Calculated properties

| Crystal | Symmetry | Functional | Optical absorption per unit volume of a small spherical particle in water between 400 and 700 nm [μm²/μm³] | Optical absorption per unit volume of a small spherical particle in water between 700 and 1350 nm [μm²/μm³] |
|---|---|---|---|---|
| ScMoB2 | Amm2, #38 | r2SCAN meta-GGA | 11 | 4.4 |
| Pd3Pt4Sn | Pmma, #51 | r2SCAN meta-GGA | 17 | 3.5 |
| Y3CuAl4 | Pmmn | r2SCAN meta-GGA | 18 | 5.4 |
| CuAgZn2 | P4/mmm | r2SCAN meta-GGA | 24 | 0.81 |
| TaNi5Zn2 | I4/mmm, #139 | r2SCAN meta-GGA | 9.9 | 3.1 |
| Ni2RhPtGe2 | P4mm, #99 | r2SCAN meta-GGA | 13 | 4.1 |
| YCo4Al | P-6m2, #187 | r2SCAN meta-GGA | 19 | 4.3 |
| BaHf2N3 | Immm, #71 | r2SCAN meta-GGA | 12 | 12 |